monoclinic hafnium oxide (P2_1/c), pair made of Mg at the Hf position and Y at the Hf position, ground-state configuration in each charge state | DD-r²SCAN (remark: the supercell may bias an open shell's anisotropy; not checked against measurements) | rate of change of formation energy with (001) in-plane biaxial tensile strain at charge 0: -103 meV/% | dE_f/dε (uniaxial stress ∥ [100], tensile ε > 0, q = 0): -85 meV/%
reaction MoCp2Cl2* + O* → Mo(cyclo[CCHCHCHCH])CpCl2* + OH* on Mo(110) precovered with 9.1 O per nm², surface cell area 1.75 nm² | harmonic transition-state theory on RPBE//rev-vdW-DF2 (remark: the barrier may be far too high, as the path may not begin at the reactant's lowest pose; may be too fast, as any rise to the separated fragments isn't counted) | base-10 logarithm of the per-site forward rate constant in s⁻¹ at 200 °C and unit coverages: -4.8 | base-10 logarithm of the per-site forward rate constant in s⁻¹ at 300 °C and unit coverages: -1.7 | base-10 logarithm of the per-site forward rate constant in s⁻¹ at 400 °C and unit coverages: 0.6
near-interface trivalent silicon (two Si back bonds, one O back bond), SiO2 on Si(001), 1.2 Å into the Si from interface 1, total charge 0, reaction: Si-H + NH3 → Si-NH2 + H2 | HSE06 hybrid DFT (remark: one path at one site in one model; not checked against measurements) | energy of the initial state with respect to a lone neutral passivated site and a free NH3 molecule: -0.02 eV | ΔE_TS relative to a lone neutral passivated DB and NH3 gas: 0.82 eV | final-state energy minus the summed energies of the separate neutral passivated site and gas-phase NH3 molecule: -0.08 eV
Ge–Ge bond breaking in GeH(GeH3)(OH)–GeH3 by F⁻ accompanied by NH4⁺ in aqueous medium, a molecular model of germanium, microsolvated by 3 additional waters, 1 M etchant with its components preassociated, direct no-adduct channel other than the lowest identified | LC-ωPBE-D3(BJ)/SMD//B3LYP-D4 (remark: this method missed its lab check; ωB97M-V's barriers for Ge and SiGe are far above those from measured etch rates) | Gibbs free energy barrier at 25 °C (largest rise from the reactants or any preceding minimum): 140.1 kJ/mol
clean (2×2) adatom-reconstructed Si(111) surface, with rest atoms, after uptake of 1.3 F atoms/nm², reaction HF(g) → F(surface) + 1/2 H2(g), 1.53 nm² surface cell | RPBE//r²SCAN+rVV10 (remark: r2SCAN+rVV10 missed its lab check on metals) | average reaction energy from zero to this coverage: -1.66 eV
Mn diffusion along the Cu(111)/O-terminated α-Al2O3(0001) coincidence interface, 13:4 surface unit cells, twist angle 13.9°, in-plane strain in Al2O3 of -4.2% and -4.2% | DFT (PBEsol) (remark: the same calculation in r2SCAN missed its lab check; an idealized interface; metastable, as the host can rebuild around the defect) | energy of the Mn_Cu–V_Cu pair relative to the most stable Mn state there: 0.04 eV
α-cristobalite SiO2(101) with a single-silanol density of 4.9 nm⁻², reaction O-H* + B(OMe)3 → O-B(OMe)2* + MeOH (first ligand exchange), 1.63 nm² supercell | transition-state theory on HSE06-D3(BJ)//r²SCAN+rVV10 with a ωB97M-V cluster correction (remark: r2SCAN+rVV10 missed its lab check on barriers) | log10 k for the surface reaction of the adsorbed reactant (k in s⁻¹, 100 °C): -3.4 | log10 k for the surface reaction of the adsorbed reactant (k in s⁻¹, 200 °C): -0.3 | log10 k for the surface reaction of the adsorbed reactant (k in s⁻¹, 300 °C): 1.8 | log10 k for the surface reaction of the adsorbed reactant (k in s⁻¹, 400 °C): 3.2
gas-phase formation of TaBr4I and SiH2BrI from TaBr5 and SiH2I2 via ligand exchange | transition-state theory with Eckart tunneling on PBE0-D3(BJ)//ωB97X-D3(BJ) (remark: not checked against measurements) | log₁₀ of the second-order rate constant (cm³ molecule⁻¹ s⁻¹) in the infinite-pressure limit at 100 °C: -23.7 | log₁₀ of the second-order rate constant (cm³ molecule⁻¹ s⁻¹) in the infinite-pressure limit at 200 °C: -22.0 | log₁₀ of the second-order rate constant (cm³ molecule⁻¹ s⁻¹) in the infinite-pressure limit at 300 °C: -20.9 | log₁₀ of the second-order rate constant (cm³ molecule⁻¹ s⁻¹) in the infinite-pressure limit at 400 °C: -20.2
a-In–Ga–Zn–O with cation ratio In:Ga:Zn = 2:1:1, O atom (neighbours In at 2.04 Å (which has 4 O), In at 2.16 Å (5 O), In at 2.17 Å (6 O)), melt-quench model no. 7, without defects, 1 eV smearing, energy calibration from the experimental ZnO peak position | r²SCAN with half a core hole (remark: not checked against measurements; a learned potential made the glass) | maximum cross-section σ_max of the 1st of 4 O K-edge absorption peaks: 0.93 Mb | oxygen K-edge photoabsorption cross section at peak 2 of 4: 0.91 Mb | O K-edge XAS peak height (absolute cross section, 3rd of 4 peaks): 0.70 Mb | maximum cross-section of the 4th of 4 peaks in the O K-edge absorption spectrum: 0.49 Mb
bare Cu2O(111), surface Cu atom (bonded to O; 2.8 Å below the adsorbate-free surface's top heavy atom; one of 4 alike) beside reacted AlMe2Cl (split into CH3AlCl (on Cu and O) and CH3O (with O from the slab, with no bond to the surface)), coverage 0.81 per nm² | r²SCAN ΔSCF on r²SCAN+rVV10 geometries (remark: its lab check passed, but had no case like this; another termination may be more stable; the surface is metastable, as it has a lower form; its calibration, in a metal, may not carry over; other products may be lower; less sure for a transition metal in a compound) | Cu 2p3/2 core-level binding energy (CLBE, from the surface's pre-adsorption vacuum level, aligned to one measured peak): 937.56 eV
V-O bond-breaking step in wet etching of V2O5 (modeled by the VO(OH)2-OVO(OH)2 cluster) by liquid water, hydrolytic cleavage in neat water with 3 additional explicit waters | ωB97M-V/SMD//B3LYP-D4 (remark: this method missed its lab check; includes the metal's uptake of water; the metal may hold too few waters; forms with a further bridge, which can be much lower, were left out) | transition-state electronic energy for V–O bond cleavage relative to separated reactants: -27.9 kJ/mol
reconstructed adsorbate-free β-Si3N4(0001), one impact of a neutral 5 eV H atom, normal incidence, impact line 1.78 Å from a N atom 0.8 Å below the top and 0.46 Å from a Si atom 1.9 Å below the top, slab at 0 K | r²SCAN molecular dynamics (remark: not checked against measurements; one trajectory, not a mean) | number of unhealed bond breaks in the slab: 0.00
rutile titanium dioxide, pair made of Mg at the Ti position and an O monovacancy, charge +1, spin 1/2, about C1 symmetry, nucleus: Ti with 5 O at 1.75 to 1.99 Å, 1.99 Å from the atom with the most spin | r²SCAN on HSE06 geometries (remark: this charge is never the stable one; in a test radical the isotropic part was over 25% off the all-electron value) | A_iso(⁴⁷Ti): 6.58 MHz | dipolar hyperfine constant T for ⁴⁷Ti (A∥ = a_iso + 2T): -0.19 MHz
an O vacancy with added NH near the interface of Al2O3 on Al0.25Ga0.75N(0001), 0.8 Å into the amorphous Al2O3 from interface 1, the Ga face, (0001), of Al0.25Ga0.75N against Al2O3 | HSE06 hybrid DFT (remark: one site in one model; a metastable level; the glass itself may hold the carrier; this method missed its lab check) | Fermi level position above the Al0.25Ga0.75N VBM where the stable charge state changes between +1 and 0: 0.26 eV
N vacancy near the interface of pseudomorphic Al0.5Ga0.5N on GaN(0001), 4.2 Å into GaN from interface 1, Ga-polarity (0001) face of GaN touching Al0.5Ga0.5N, 4 bonds to Ga | HSE06 hybrid DFT (remark: one site in one model; a metastable level; this method missed its lab check) | defect transition level above the valence band of GaN for charge +3 → +2, without lattice relaxation after the transition: 1.47 eV | E_rel (q: +3 → +2, after the vertical transition): 0.95 eV | defect transition level above the valence band of GaN for charge +2 → +3, without lattice relaxation after the transition: -0.34 eV | E_rel (q: +2 → +3, after the vertical transition): 0.86 eV | ΔQ (+3/+2): 3.9 amu^½ Å
hafnium nitride (HfN) (Fm-3m), La at the Hf position | RPBE on r²SCAN geometries (remark: not checked against measurements) | defect formation energy of dissolved La, chemical potentials fixed by bulk La and bulk Hf: 1.74 eV
amorphous In-Ga-Zn oxide (In:Ga:Zn = 1:3:2), O atom (bonded to 2 Ga and 1 Zn; 3.85 Å from the defect) at an O vacancy holding one H (charge +1; as H on metal; the missing O was bonded to 3 Ga; nearest metals Ga at 1.8 Å, Ga at 1.8 Å, Ga at 3.3 Å, Ga at 3.4 Å and Ga at 3.4 Å) | LAK on r²SCAN geometries (remark: such values missed their lab check; a learned potential made the glass) | C_Q(¹⁷O): 5.14 MHz
cubic diamond (carbon), Mg-vacancy complex, charge -1, spin 3/2, about C2h symmetry, nucleus: C with 4 C at 1.50 to 1.55 Å, 1.5 Å from the atom with the most spin, mean of 4 alike | r²SCAN on HSE06 geometries (remark: the ground state is unsure; in a test radical the isotropic part was over 25% off the all-electron value) | isotropic HFCC for ¹³C: -4.13 MHz | ¹³C anisotropic hyperfine parameter b (A∥ = a + 2b): 0.66 MHz
rutile SnO2 (P42/mnm), Rh on Sn's site, charge 0, spin 1/2, about D2h symmetry, nucleus: Sn with 6 O at 2.06 to 2.07 Å, 4.76 Å from the atom with the most spin, mean of 4 alike | PBEsol on HSE06 geometries | spin-up minus spin-down electron count in the atom's Voronoi cell: 0.000 electrons
a-InGaO (In:Ga = 1:5), Ga atom (neighbours O at 1.84, 1.89, 1.91 and 2.02 Å; nearest metal Ga at 3.15 Å; 5.85 Å from the defect) at an O vacancy holding one H (charge 0; as H on metal; the missing O was bonded to 1 In and 2 Ga; nearest metals Ga at 1.9 Å, In at 2.2 Å, Ga at 2.3 Å, Ga at 3.1 Å and Ga at 3.5 Å) | LAK on r²SCAN geometries (remark: not checked against measurements; a learned potential made the glass; the isotropic part lacks core polarization; this form is never the stable one in HSE06) | Ga-69 isotropic HFCC: 99.0 MHz | principal hyperfine parameter A_ii(⁶⁹Ga), smallest by absolute value: 94.0 MHz | ⁶⁹Ga HFC tensor principal value of intermediate magnitude: 95.0 MHz | principal value of A(⁶⁹Ga) with the largest magnitude: 107 MHz
IGZO (InGaZnO4), primary knock-on oxygen atom, layered, ordered Ga/Zn sites, lattice constants b < a < c, 1 Ga + 3 In neighbours, 182 atoms, T = 0 K, PKA direction [-0.93 1 -0.13], 51° from the nearest bond direction, impact parameter 0.7 Å on the O atom 3.3 Å along the path, single run with E_PKA = 20.6 eV | r²SCAN molecular dynamics (remark: may be off, as a trajectory didn't conserve energy well) | recoil atom displacement after 312.97 fs: 5.34 Å | recoil atom displacement after 470.46 fs: 5.29 Å
pristine (110) facet of Ta, ordered monolayer of the alkyne C6H10 (R-C≡CH → RCC* + ½ H2, R = butyl), coverage 3.72 molecules nm⁻², 2 per surface cell | r²SCAN+rVV10 on rev-vdW-DF2 geometries (remark: this kind of calculation missed its lab check; such changes were mostly too negative) | coating-induced work function change: -1.02 eV
CH3 on Al-terminated Al3Ti(110) with 12.1 C atoms per nm² preadsorbed, surface cell area 1.4 nm² | r²SCAN+rVV10//rev-vdW-DF2 (remark: the same calculation in rev-vdW-DF2 missed its lab check on clean surfaces; the surface itself rearranges; the layer rearranges into a lower form than its reference; the search may have missed a lower arrangement of the layer; may include a further rebuilding of the surface) | adsorption energy E_ads (negative = bound): -2.53 eV | change in adsorption energy relative to the clean surface (positive = weaker binding): -0.77 eV
Nb adatom on single-layer 1T-HfS2 | r²SCAN+rVV10 (remark: may depend on the cell and k-mesh) | shortest interatomic distance to S at the top of the lowest hopping barrier: 2.35 Å | adatom height at the transition state of the easiest hop, relative to the clean surface's outermost atom: 0.96 Å | Bader charge at the transition state for the most favourable hop: 1.09 e | adatom spin moment magnitude (Hirshfeld) at the lowest-barrier hopping saddle point: 1.48 Bohr magnetons
reactant complex of the gas-phase ligand exchange Mo((CH3)3CN)2Cl2 + BH3 → MoH((CH3)3CN)2Cl + BH2Cl, singlet spin state | ωB97X-D3(BJ) | r_B–Cl (bond formed during the reaction): 3.51 Å | MBO of the B–Cl bond that forms in the reaction: 0.00
a-In–Ga–Zn–O with cation ratio In:Ga:Zn = 2:2:1, O atom (of a hydroxyl; neighbours Zn at 2.04 Å (which has 5 O), In at 2.23 Å (6 O), In at 2.38 Å (7 O); H at 0.970 Å; 0.97 Å from the defect) at interstitial H (charge +1; as a hydroxyl; nearest metals In at 2.5 Å, In at 2.7 Å, In at 2.7 Å, In at 2.7 Å and Zn at 2.7 Å), 1 eV broadening applied, energy calibrant: measured ZnO peak | r²SCAN with half a core hole (remark: not checked against measurements; a learned potential made the glass; includes a lasting rearrangement of the glass) | maximum cross-section σ_max of the 1st of 2 O K-edge absorption peaks: 0.80 Mb | oxygen K-edge photoabsorption cross section at peak 2 of 2: 1.35 Mb
wurtzite GaN (P63mc), Cd on Ga's site next to F on N's site, charge 0, spin 1/2, about C1 symmetry, nucleus: F with 2 Ga at 1.96 Å and 1 Cd at 2.36 Å, part of the defect, 2.48 Å from the atom with the most spin | HSE06 hybrid DFT (remark: this charge is never the stable one; in a test radical the isotropic part was over 25% off the all-electron value) | Fermi contact hyperfine constant for ¹⁹F: 1560 MHz | ¹⁹F axial hyperfine parameter (A∥ − a_iso)/2: 87.6 MHz
gaseous SiEtCl3, name: trichloro(ethyl)silane | G0W0@ωB97X-D3(BJ)//ωB97X-D3(BJ) | binding energy of occupied level 1, counted from the highest, with levels of like energy grouped: 11.4 eV | binding energy of occupied level 2, counted from the highest, with levels of like energy grouped: 11.8 eV | binding energy of occupied level 3, counted from the highest, with levels of like energy grouped: 12.1 eV | binding energy of occupied level 4, counted from the highest, with levels of like energy grouped: 12.8 eV | binding energy of occupied level 5, counted from the highest, with levels of like energy grouped: 13.3 eV | binding energy of occupied level 6, counted from the highest, with levels of like energy grouped: 13.4 eV
3.7 S/nm² adsorbed on the initially bare 4H-SiC (11-20) surface, reaction H2S(g) → S(surface) + H2(g), 1.07 nm² surface cell | (RPA+rSE)@PBEsol//r²SCAN+rVV10 (remark: r2SCAN+rVV10 missed its lab check on metals) | average reaction energy from zero to this coverage: -1.58 eV
Si–Si bond scission by HF2⁻ in water for the silicon model cluster SiF3–Si(OH)3, microsolvated by 3 extra waters, 1 mol/L etchant, associative route | ωB97M-V/SMD//B3LYP-D4 (remark: this method missed its lab check) | free energy of TS4 (2 hydrogen transfers) relative to the isolated reactants at 25 °C: 24.6 kJ/mol | ΔG_PC relative to isolated reactants (T = 25 °C): -190.8 kJ/mol
a-In–Ga–Zn–O with cation ratio In:Ga:Zn = 1:3:6, O atom (bonded to 2 Ga and 1 Zn; 1.85 Å from the defect) at an O vacancy (charge +2; the missing O was bonded to 2 Ga and 1 Zn; nearest metals Ga at 1.6 Å, Ga at 2.0 Å, Zn at 2.4 Å, Ga at 3.3 Å and Zn at 3.3 Å) | r2SCAN meta-GGA (remark: not checked against measurements; a learned potential made the glass; includes a lasting rearrangement of the glass; without the cell's charged background, about 0.2 eV higher per unit of positive charge; with the core hole its sign may differ) | initial-state O 1s core-level shift (CLS) from the mean O binding energy in the defect-free film: 0.58 eV | O 1s binding energy shift in the initial-state approximation, relative to the same atom without the defect: 0.20 eV
O vacancy with one H inside, in amorphous InTiO (cation ratio In:Ti = 5:1) | HSE06 hybrid DFT (remark: a learned potential made the glass; not checked against measurements; the RPA puts such levels lower in energy; single trapped electrons weren't searched, and may be lower in hybrids; some of its traps are shallow in r2SCAN, and may ionise in a larger cell; leaves out sites that trap nothing; at some sites another trap is over 1 eV lower) | standard deviation of the (+1/-1) charge transition level over sites: 0.26 eV | σ[ε(+1/-1)] over sites, any downhill hops included for each charge state: 0.27 eV